First-principles data

the gas-phase protolysis MnCp2 + HI → MnCpI + CpH was studied in ωB97X-D3(BJ) (remark: a ground state's spin is unsure), where its reaction entropy at 298 K and 1 bar equals 14.0 J/(mol K) and its zero-point contribution to the reaction enthalpy equals 15.1 kJ/mol.
the gas-phase reaction Rh(iPr-amd)(CO)2 + NH3 → Rh(NH2)(CO)2 + HiPr-amd (iPr-amd: N,N'-diisopropylacetamidinato) was studied in PBE0-D3(BJ) (remark: not checked against measurements), where its reaction entropy at 298 K and 1 bar equals 56 J/(mol K).
the exchange reaction HfH3Cl(g) + BH3(g) → HfH4(g) + BH2Cl(g) was studied in ωB97X-D3(BJ), where its reaction entropy at 298 K and 1 bar equals -1.1 J/(mol K) and its zero-point contribution to the reaction enthalpy equals -3.0 kJ/mol.
the Ga(C2H4)(C2H5)2 + CH4 abstraction channel of the gas-phase Ga(C2H5)3 + CH3 reaction was studied in ωB97X-D3(BJ), where its reaction entropy at 298 K and 1 bar equals -11.4 J/(mol K) and its zero-point contribution to the reaction enthalpy equals 8.2 kJ/mol.
Rh(C2H4)2Cp + CH3CH2OH → Rh(CH3CH2O)(C2H4)2 + CpH (gas phase) was studied in ωB97X-D3(BJ), where its reaction entropy at 298 K and 1 bar equals 6.3 J/(mol K) and its zero-point contribution to the reaction enthalpy equals -9.0 kJ/mol.